Computed values

fibrous red P [P-1, triclinic]; r2SCAN+rVV10; elastic constant (C24): -5.0 GPa; elastic constant (C25): -0.3 GPa; elastic constant (C26): 46.6 GPa; elastic constant (C34): 2.7 GPa; elastic constant (C35): -2.9 GPa; elastic constant (C36): 1.2 GPa
Sr$_{6}$Si$_{2}$O [P2$_{1}$/c, monoclinic]; r²SCAN; elastic constant (C11): 58.1 GPa; elastic constant (C12): 19.9 GPa; elastic constant (C13): 21.1 GPa; elastic constant (C22): 36.2 GPa; elastic constant (C23): 17.0 GPa; elastic constant (C33): 58.9 GPa
LaIrPt [Imma]; r²SCAN; elastic constant (C44): 79.8 GPa; elastic constant (C55): 78.1 GPa; elastic constant (C66): 53.7 GPa
Zr$_{2}$CuGe [P2$_{1}$/m, monoclinic]; r²SCAN; elastic constant (C46): -11.4 GPa
GeV$_{2}$O$_{6}$ [P-1, triclinic]; r2SCAN+U; elastic constant (C11): 452 GPa; elastic constant (C12): 80.3 GPa; elastic constant (C13): 109 GPa; elastic constant (C22): 175 GPa; elastic constant (C23): 141 GPa; elastic constant (C33): 290 GPa
YZn$_{2}$In [Pmma, orthorhombic]; r²SCAN (remark: elastically unstable); elastic constant (C44): 34.7 GPa; elastic constant (C55): -11.2 GPa; elastic constant (C66): 51.6 GPa
La$_{6}$AsO$_{12}$ [R-3, rhombohedral]; r²SCAN; elastic constant (C15): -0.4 GPa
Ho3Co2Ge3 [Cmcm]; r²SCAN; elastic constant (C11): 211 GPa; elastic constant (C12): 71.3 GPa; elastic constant (C13): 49.9 GPa; elastic constant (C22): 173 GPa; elastic constant (C23): 49.8 GPa; elastic constant (C33): 204 GPa